Calculations on In2Ga2AlAs2Sb3 [Cm] with B3LYP yield an energy of mixing from Ga4AlAs2Sb3 and In4AlAs2Sb3 in the Cm structure of 5.163 meV/atom.